Computed values

Calculations on the reaction Mo(N(CH3)2)4* → Mo(N(CH3)2)3* + N(CH3)2* on Mo(110) precovered with 5.7 CH3 per nm² (surface cell area 1.75 nm²) with optB88-vdW//rev-vdW-DF2 (remark: the same calculation in rev-vdW-DF2 missed its lab check on clean surfaces' barriers) yield a forward activation barrier from the adsorbed reactant of 0.52 eV and a TS energy shift, covered minus clean surface, gas-referenced of 3.56 eV.
With TASK, we obtain for C on Si's site near the interface of SiO2 on the polar faces of 4H-SiC (1.4 Å into the 4H-SiC from interface 2, the C face, (000-1), of 4H-SiC against SiO2) (remark: one site in one model; shallow levels aren't counted; includes a wider rearrangement of the stack) a stable charge state at the VBM of 4H-SiC of 2 e and a stable charge state for EF at the 4H-SiC conduction band minimum of 0.00 e.